First-principles data

uncovered (111) face of rhodium, surface Rh atom (bonded to 9 Rh, and to Pt of the adsorbate; level with the adsorbate-free surface's top heavy atom; one of 2 alike) beside intact adsorbed Pt(MeCp)Me3, surface coverage 1.01 nm⁻² / r2SCAN ΔSCF on r2SCAN+rVV10 geometries (remark: its lab check passed, but had no case like this; partly dissociated, with a bond stretched by over 18%) / Rh 3d5/2 BE (vs. E$_F$, one-point calibration to experiment) 306.73 eV / Rh 3d5/2 chemical shift referenced to the substrate's own Rh 3d5/2 line -0.49 eV / Rh 3d5/2 initial-state shift vs. the substrate line -0.56 eV / final-state term of ΔE$_B$(Rh 3d5/2) relative to the substrate peak 0.07 eV